PBEsol on HSE06 geometries gives interstitial nitrogen (N_i) in low quartz (silica) (charge 0, spin 1/2, about C1 symmetry, nucleus: O with 2 Si at 1.60 to 1.61 Å, 2.65 Å from the atom with the most spin) an isotropic hyperfine parameter a for ¹⁷O of -6.99 MHz, an A_dip(¹⁷O) (A∥ = A_iso + 2A_dip) of -2.02 MHz, an oxygen-17 quadrupole coupling constant (QCC) of -5.39 MHz and a Voronoi spin population of the atom of 0.012 electrons.